DFT results

Calculations on a (101) thin film of Nb2Pt (thickness of about 12 Å, with substitution of the outermost Nb by Hf) with GGA-PBEsol yield a calculated energy gap of 0.0 eV.
Calculations on Hf2CSi [No. 194] with PET-OMat-S (machine-learned potential) (remark: without LO-TO splitting) yield a highest optical phonon frequency at Γ of 591 cm-1.
With r2SCAN meta-GGA, we obtain for LaSnSbO6 [No. 149] an effective mass of electrons of 0.46 mₑ.
Calculations on FeCo6Ni5 [No. 71] with MEAM (force field) yield a lowest zone-centre optic mode frequency (negative when imaginary) of 140.9 cm-1.
Calculations on Na2FeBr4 [No. 65] with SCAN+rVV10 yield a highest spin moment of any atom of 3.590 μ_B.
With GGA-PBEsol, we obtain for the (010) facet of PbN3Br [No. 62] (4.2-Å-thick slab) a CBM depth below vacuum of 3.5 eV.
With r2SCAN meta-GGA, we obtain for CsTlZn2Sb2 [P-3m1] a lattice parameter a of 4.537 Å and a cell parameter along the c axis of 11.08 Å.
Calculations on BaMgZn2Al2 [P-3m1] with HSE06 hybrid DFT yield a near-Fermi-level density of states (DOS, window half-width ≈ 0.4 eV) of 0.403 states/eV per atom.
With r²SCAN+D3(BJ), we obtain for Pt3S3Te2Se [No. 8] a near-Fermi-level density of states (DOS, window half-width ≈ 0.4 eV) of 0.182 states/eV per atom, an isotropic shear modulus μ (Hill approximation) of 33.53 GPa, a modulus of elasticity (Hill average) of 82.35 GPa, an energy relative to the composition-weighted average of PtSSe and PtSTe in their Cm forms of -6.564 meV/atom and a ν (Hill average) of 0.228.
Calculations on SrInAlTe4 [No. 125] with RS-DDH yield a calculated energy gap of 1.5 eV.
With HSE06 hybrid DFT, we obtain for a (110) film of Rh8Pt (about 11 Å thick ({100} on the underlying cubic axes)) a near-Fermi-level density of states (DOS, window half-width ≈ 0.2 eV) of 0.925 states/eV per atom.
With GGA-PBEsol, we obtain for Ge_Co[0] (next to 7 Co and 6 Ge) in Co5Ge3 [No. 65] (periodic cell with 32 atoms) an average outward breathing displacement of the defect's nearest neighbours of 0.029 Å and a maximum host-atom displacement of 0.252 Å.